First-principles data

| Compound | Space group | System | Method | Bandgap from single-shot GW on top of r²SCAN+U with SOC [eV] | Conduction-band-edge exchange splitting ΔE$_{ex}$ (G₀W₀/r²SCAN+U, with SOC) [eV] |
|---|---|---|---|---|---|
| cubic Ni$_4$CoGeO$_8$ | F$\bar{4}$3m, no. 216 | start: r²SCAN+U | G0W0@r2SCAN+U with spin-orbit coupling | 1.32 | 2.41 |